DFT results

r2SCAN run on HfNiSi (space group I4/mmm) finished: volume = 14.6 Å³/atom
r²SCAN+SOC run on BiInTe3 (space group P21/m) (remark: doubtful: it includes the strain energy of another functional's geometry) finished: formation energy = -0.26 eV/atom
MS2 run on AlB2N3 (space group P63mc), -1% equibiaxial strain in (0001) finished: calculated smallest direct gap = 5.366 eV
PBEsol run on Nb4Li3 (space group P6/mmm) finished: volume = 15.9 Å³/atom
MVS run on Sn7C (space group Pmm2), +0.75% uniaxial strain parallel to [001] finished: density of states within about 0.2 eV of the Fermi level = 0.084 states/eV per atom
PBEsol run on Ba3Ga2WO9 (space group P-3m1) finished: long-wavelength refractive index (mean over directions) = 2.264, birefringence (extraordinary less ordinary index) = 0.004
HSE06 run on Cd3SSe2 (space group Cc) finished: calculated band gap = 1.66 eV
r²SCAN0 run on BeZn2S3 (space group P3m1) finished: volume = 17.8 Å³/atom
PET-OMat-S+D3(BJ) (machine-learned potential) run on HfZrN2O (space group I4mm), at a pressure of 12 GPa finished: volume = 16.3 Å³/atom
rSCAN run on Cd3Se2Te (space group P3m1), +1.5% biaxial strain in the (0001) plane finished: calculated band gap = 0.57 eV
LAK run on Sc2HfIr2 (space group P-3m1), +1.5% uniaxial strain parallel to [11-20] finished: density of states within about 0.2 eV of the Fermi level = 0.574 states/eV per atom
PET-OMAD-S (machine-learned potential) run on TiCuAl6 (space group P4/mmm) finished: lowest optical phonon at the zone centre (negative if imaginary) = -92.91 cm⁻¹
MS-PBEl run on In3Al2GaP5Bi (space group Cm) (remark: doubtful: it includes the strain energy of another functional's geometry) finished: energy of mixing from In3Al3P5Bi and In3Ga3P5Bi in the Cm structure = 1.631 meV/atom
HSE06 run on TaPt8 (space group I4/mmm) finished: volume = 15.3 Å³/atom
LDA (VWN) run on Fr4AuBr3 (space group Cmmm) finished: calculated smallest direct gap = 3.113 eV
BEEF-vdW run on MgNiCuSn (space group F-43m) finished: bulk modulus = 91 GPa